| crystal | symmetry | system | theory | remark | result |
|---|---|---|---|---|---|
| CePd₂In(101̄0) surface | P6₃/mmc, hexagonal | 11.9 Å film | PBEsol | - | E_vac − E_F 3.38 eV |
| IrAs3 | Im-3 | - | HSE06 | - | computed largest energy gap near the Fermi level 0.781 eV; computed energy gap between occupied and unoccupied states 0.781 eV |
| BaGeAs₂(110) surface | I4̄2d, tetragonal | 10.5 Å film | LDA | doubtful: it includes the strain energy of another functional's geometry | surface energy per unit area 0.54 J/m2 |
| Mg₃Y₃PtSi₂(101̄0) surface | P6̄2m, hexagonal | 6.2 Å film | PBEsol | - | surface energy per unit area 1.43 J/m2 |
| Y₃MnAl₃Ge₂ | P6̄2m, hexagonal | - | TM | doubtful: it includes the strain energy of another functional's geometry | E_f -0.70 eV atom⁻¹ |
| Y4SbBi3 | P2/c | neutral Y vacancy (next to 4 Bi and 2 Sb), 32-atom cell | r2SCAN | - | avg. 1NN radial relaxation around the defect (+ outward, − inward) -0.035 angstrom; largest displacement magnitude among host-lattice atoms 0.087 angstrom |
| Mg₃Si₂(100) surface | P4₃2₁2, tetragonal | 5.2 Å film | PBEsol | - | surface energy per unit area 0.80 J/m2 |
| SrV₃O₇ | Pmmn, orthorhombic | Bi-on-vanadium substitution (9-fold site), 1 in 12 | vdW-DF | doubtful: it includes the strain energy of another functional's geometry | substitutional energy 4.64 eV |
| Ba₄HfZrO₈ | Cmmm, orthorhombic | - | HSE06 | - | density 6.744 g/cc; average nearest-neighbor distance ⟨d_NN⟩ 2.242 angstrom; unit cell dimension a 5.895 angstrom; b 13.42 angstrom; lattice parameter c 5.895 angstrom; mean nearest-neighbour (NN) distance of zirconium for a coordination number of 6 2.099 angstrom |
| Hf2Rh2In | P4/mbm | (101) surface, 10.3 Å film | r2SCAN | - | E_vac − E_F 3.68 eV |
| LaRhSn5 | P4/mmm | - | r2SCAN | - | unit cell dimension a 4.717 angstrom; lattice parameter c 7.793 angstrom |
| Y3PdAg2 | P-3m1 | (11-20) surface, 10.0 Å film | MACE-MPA-0 (machine-learned potential) | - | surface energy per unit area 0.86 J/m2 |
| TaSi₂ | P3₂12, trigonal | - | HSE06 | - | density of states N(E) averaged over approximately E_F ± 0.4 eV 0.246 states/eV per atom |
| Cd₄HgS₄Se | P1, triclinic | Sb-on-S substitution (site 4 of 4), 1 in 16 | LDA | doubtful: it includes the strain energy of another functional's geometry | substitutional energy 2.10 eV |
| PbSnSe₂(100) surface | P4/nmm, tetragonal | 4.4 Å film | HSE06 | - | computed band gap 1.86 eV |
| Zr₆NO₂ | Pnnm, orthorhombic | - | r2SCAN | - | unit cell dimension a 5.186 angstrom; b 5.665 angstrom; lattice parameter c 9.807 angstrom |
| Li₂IrBr₆ | R3̄, rhombohedral | - | r2SCAN+D3(BJ) | - | density 5.259 g/cc; average nearest-neighbor distance ⟨d_NN⟩ 2.523 angstrom; unit cell dimension a 6.495 angstrom; lattice parameter c 17.78 angstrom; mean nearest-neighbour (NN) distance of bromine for a coordination number of 3 2.601 angstrom |
| Zr₂FeIn | - | thin (110)-oriented layer, about 9 Å thick (on the ordered crystal's own axes), with Al for the outermost In | HSE06 | - | computed band gap 0.00 eV |
| CrInSe3 | Cmc21 | - | r2SCAN+rVV10 | - | hole effective mass (harmonic mean over directions) 0.433 mₑ; maximum local spin moment 3.181 μB |
| ZrTiNbN₃(110) surface | I4mm, tetragonal | 6.6 Å film | WC | - | density of states N(E) averaged over approximately E_F ± 0.2 eV 0.424 states/eV per atom |
| GaAl3N2As2 | Pm | neutral Ga vacancy, 32-atom cell, from the pure elements | PBEsol | - | formation energy 2.43 eV |
| O1-NiO2 | P-3m1 | Si substituting for O, 1 in 18 | PBEsol+DMFT | - | maximum dynamically screened moment of a d shell in the paramagnetic state 0.038 μB; max. d-shell μ_inst 1.207 μB |
| Y3GeTe2 | Immm | - | PBEsol | - | E_f -1.34 eV atom⁻¹ |
| CoNi₂(100) surface | C2/c, monoclinic | 8.0 Å film | r2SCAN | - | surface energy per unit area 2.23 J/m2 |